purple plague (AuAl2); LAK (remark: not checked against measurements); specific Sharvin conductance, (001) plane 0.735 ×10¹⁵ S/m²; specific Sharvin conductance, (110) plane 0.715 ×10¹⁵ S/m²; specific Sharvin conductance, (111) plane 0.757 ×10¹⁵ S/m²; average Sharvin conductance per unit area over all plane orientations 0.737 ×10¹⁵ S/m²
the gas-phase ligand exchange AlF3 + Si2H6 → AlHF2 + SiH3SiH2F; PW6B95-D3(BJ)//ωB97X-D3(BJ) (remark: not checked against measurements; the saddle lies below the separated products); ΔH‡ (298 K, singlet path, vs. separated reactants) 24.0 kJ/mol